Ca3Ni8Pt (space group R-3m)
functional: r2SCAN meta-GGA
principal component of the electric field gradient at the platinum site: -34.1 ×10²¹ V/m²
η_Q(Pt): 0.00

monoclinic PtRh2Co8 (space group C2/m, No. 12)
functional: r2SCAN+SOC
m_L(Rh) with the spin axis along [0.62 0 1]: 0.055 Bohr magnetons
m_L(Pt) with the spin axis along [0.62 0 1]: 0.106 Bohr magnetons
Rh orbital moment for magnetization along the b axis: 0.059 Bohr magnetons
Pt orbital moment for magnetization along the b axis: 0.108 Bohr magnetons

tetragonal IrRu3La2Ge4 (space group P-4m2, No. 115)
functional: r2SCAN meta-GGA
size of the Ir NMR quadrupolar coupling C_Q: 116 MHz
highest-frequency Ir NQR line: 58.2 MHz

ErNiGe3 (space group Cmmm)
functional: r2SCAN meta-GGA
universal anisotropy factor A_U: 0.43

Sb2TeSe2 (space group R-3m)
functional: r2SCAN+SOC
remark: The undoped crystal's own electrons and holes change the coefficient by 10 μV/K or more up to 10¹⁹ per cm³ at 600 K and up to 10²⁰ at 900 K, and the second set's often at heavier doping and lower temperature too. Those values, of which some even have their sign reversed, hang on the gap, and on giving electrons and holes the same relaxation time. r2SCAN usually makes a gap too narrow. HSE06 gives these bands a gap of 0.50 eV
S_undoped(300 K): -179 μV K⁻¹
S_undoped(600 K): -57 μV K⁻¹
S_undoped(900 K): -29 μV K⁻¹

hexagonal Co2Zr (space group P63/mmc, No. 194)
functional: r2SCAN+SOC
MAE density: -1.68 MJ/m³
E_MAE: -0.22 meV per magnetic atom

rhombohedral AuRh3La2 (space group R-3m, No. 166), 197Au Mössbauer spectrum
functional: r2SCAN meta-GGA
Au quadrupole splitting: -3.41 mm/s
principal component of the electric field gradient at the gold site: -32.1 ×10²¹ V/m²
η_Q(Au): 0.00

rhombohedral AuPd3Sb6Te2 (space group R-3, No. 148), 197Au Mössbauer spectrum
functional: r2SCAN meta-GGA
Au quadrupole splitting: -0.25 mm/s
principal component of the electric field gradient at the gold site: -2.38 ×10²¹ V/m²
η_Q(Au): 0.00

monoclinic ordered In0.75Al0.25N (space group Cm, No. 8), Al-on-In antisite (Al_In), 2a site (0, 0, 0), in equilibrium with the host's decomposition products
functional: r2SCAN with HSE06 band edges
E_form (E_F at midgap): 0.10 eV

α-silicon nitride-structured Si3N4(10−10)/Ru(0001) interface
functional: r2SCAN+rVV10
remark: this method failed its lab check
reversible work per unit area to separate the interface into two free surfaces: 2.32 J/m2
adhesion work (no more than twice the surface energy of the metal): 2.32 J/m2
contact angle θ: 107 deg

monoclinic GaZn4Ir (space group C2/c, No. 15), 193Ir Mössbauer spectrum
functional: r2SCAN meta-GGA
Ir quadrupole splitting: 1.24 mm/s
principal component of the electric field gradient at the iridium site: 7.99 ×10²¹ V/m²
η_Q(Ir): 0.19

In0.4375Ga0.5625Sb/Al0.9375Ga0.0625Sb heterostructure, pseudomorphic on Al0.75Ga0.25Sb(110)
functional: HSE06+SOC
calculated band gap E_g of In0.4375Ga0.5625Sb: 0.341 eV

monoclinic ZrO2 (space group P21/c), Pt on Zr's site
functional: r2SCAN with HSE06 band edges
(2+/+) thermodynamic transition level above the valence band edge: 0.41 eV
(2+/+) thermodynamic transition level below the conduction band edge: 4.80 eV
(+/0) thermodynamic transition level above the valence band edge: 1.07 eV
(+/0) thermodynamic transition level below the conduction band edge: 4.14 eV

film of NbN on 3C-SiC(110)
functional: r2SCAN meta-GGA
interface energy E_int: 1.21 J/m2

Fe7Al2 (space group P-3m1)
functional: r2SCAN+SOC
Al orbital moment for magnetization along the c axis: -0.002 Bohr magnetons
orbital contribution to the Al magnetic moment with spins oriented along the a axis: -0.002 Bohr magnetons

triclinic C19H10AuClF4NPS (space group P-1, No. 2)
functional: r2SCAN+rVV10
size of the Au NMR quadrupolar coupling C_Q: 818 MHz
highest-frequency Au NQR line: 409 MHz